crystal	system	method	remark	result
Si(110) surface with all other sites capped by H	band of the bend of SiH bonded to three Si (2 modes per cell) beside the reacting site before the step Si2H6(g) → SiH3* + SiH3* (at two bonded surface atoms (bare Si and bare Ge)), 1.3 nm² cell	PBEsol	not checked against measurements; rough, from few k-points	infrared intensity (per cell, summed over both in-plane directions) 570 km/mol
α-cristobalite SiO2(101) with 4.9 single silanols per nm²	band of the symmetric Ru-C stretch of CH bonded to two C and Ru (mixed with the skeletal bend at Ru bonded to seven C and O; one mode per cell) at the reacting site after the step O-H* + RuCpEt(CO)2 → O-Ru(C5H5)(CO)2* + C2H6, 1.6 nm² cell	r²SCAN+rVV10	not checked against measurements; the product may have lower forms; less sure, as it couples to atoms that were held	infrared intensity (per cell, field normal to the surface) 2.3 km/mol
hydroxylated monoclinic HfO2(-111) with terminal and bridging OH densities of 2.3 and 2.3 nm⁻² respectively	band of the bend of OH bonded to two Hf (the higher in wavenumber of 2 such; 2 modes per cell) at the reacting site before the step O-H* + MoOCl4 → O-MoOCl3* + HCl, 1.3 nm² cell	r²SCAN+rVV10	not checked against measurements; other bonds also changed, which the equation doesn't show	infrared intensity (per cell, field normal to the surface) 2.0 km/mol
(10-10) face of beta-Si3N4 carrying 4.5 NH2 sites and 4.5 NH sites per nm²	band of the wag of NH2 bonded to Si (mixed with the motion of the slab's own bonds; 6 modes per cell) at the reacting site before the step N-H* + HfCl4 → N-HfCl3* + HCl, 1.3 nm² cell	PBEsol	not checked against measurements; less sure, as it couples to atoms that were held	infrared intensity (per cell, field normal to the surface) 190 km/mol
amorphous InGaZnO4 with 6.9 OH per nm²	band of the bend of OH bonded to two Zn (the higher in wavenumber of 2 such; one mode per cell) at the reacting site after the step O-H* + O-AlMe2* → (O)2AlMe* + CH4 (earlier: AlMe3 monomer binds at O-H and loses Me as CH4), 1.2 nm² cell	PBEsol	not checked against measurements; one small patch, and a learned potential made the glass; another conformer than in r2SCAN+rVV10; the product may have lower forms; rough, from few k-points	infrared intensity (per cell, summed over both in-plane directions) 130 km/mol